Calculated properties

- 4H-SiC (P63mc), Cl on C's site next to P on C's site, 4H polytype, charge 0, on the C site with 4 Si at 1.88 to 1.90 Å and the C site with 4 Si at 1.89 Å, atom: Cl with 4 Si at 2.18 to 2.70 Å, part of the defect: HSE06 ΔSCF on r2SCAN geometries (remark: such values missed their lab check, which had only other elements) Cl 2p core-level shift with respect to Cl_C in the +3 charge state -2.18 eV
- zinc-blende ZnS (F-43m), Cl on S's site next to Na on Zn's site, charge 0, atom: Cl with 3 Zn at 2.50 Å and 1 Na at 2.55 Å, part of the defect: r2SCAN ΔSCF (remark: such values missed their lab check, which had only other elements) Cl 2p core-level shift with respect to Cl_S in the +1 charge state -0.39 eV, initial-state Cl 2p binding-energy shift with respect to the Cl_S defect with charge +1 -0.59 eV, final-state component of the Cl 2p CLS (vs. Cl_S with q = +1) 0.20 eV